Simulation summary

HSE predicts that GaCr2RhO6 (C2/c) has a theoretical band gap of 3.3 eV.
r²SCAN predicts that a (014̄) slab of scandium zirconate (Sc₄Zr₃O₁₂) (P1̄) has a surface energy of 1.1 J/m².
r2SCAN+rVV10 gives BaScSeSn₂Y (Pmmn) (spin-paired calculation) a volume of 28 Å³ per atom.
BEEF-vdW predicts that Ca2NiAu (Amm2) (compare: mixture) has a formation energy in BEEF-vdW of -0.481 eV per atom, a spread of the formation energy over BEEF-vdW's ensemble of 0.187 eV per atom, a spread of the energy above the mixture of its competing phases of 37 meV per atom and a share of the ensemble in which it lies below the mixture of its competing phases of 8 %.
G0W0 from r2SCAN gives Mo₂O₁₁V₂ (C2) a theoretical band gap by G0W0 of 2.52 eV.
the study of a defect (r2SCAN, against HSE06's band edges, with one trapped carrier's self-interaction removed) gives the Hᵢ defect in MoO₆Sr₃ (R3̄) a defect's formation energy in mid-gap, under the growth that favours it of -0.40 eV.
r²SCAN predicts that N₉Zr₈ (P6₃/mmc) has a net magnetic moment of 0.0 μB per atom.
r2SCAN+rVV10 predicts that Mo₃Sb₅Te₂ (I4/mmm) has a density of 8.65 g/cm³, an energy above competing phases of -15 meV/atom and a cohesive energy of 3.83 eV/atom.